compound  space group  method  remark  energy of mixing from Cs3PS3 and Cs3PSe3 in the R3m structure [meV/atom]
Cs$_{6}$P$_{2}$Se$_{5}$S  Cm, #8  PBEsol+D3(BJ)  doubtful: it includes the strain energy of another functional's geometry  2.647